Calculated properties

When amorphous 50ZnO-20SiO2-20WO3-10MgO (mol%) is calculated with r²SCAN (remark: a learned potential made the glass), the static dielectric constant ε_0 is 10.6. When amorphous Si39Ge21Te40 is calculated with r2SCAN+rVV10 (remark: a learned potential made the glass), the ρ is 4.492 g/cm³, the elastic modulus (E) is 43.7 GPa, the mean coordination number (MCN) is 3.21, the mean nearest-neighbour bond distance is 2.507 Å and the energy of formation from the elements is 0.0879 eV per atom. We ran r²SCAN on amorphous 80.2ZnO-12Ga2O3-7.8In2O3 (mol%) (remark: a learned potential made the glass) and found that its static dielectric constant ε_0 is 12.7. We ran r²SCAN on amorphous Ca65Zr21Ti9Pd5 (remark: a learned potential made the glass) and found that its ρ is 2.614 g/cm³, its mean coordination number (MCN) is 12.1, its mean nearest-neighbour bond distance is 3.620 Å and its energy of formation from the elements is 0.102 eV per atom.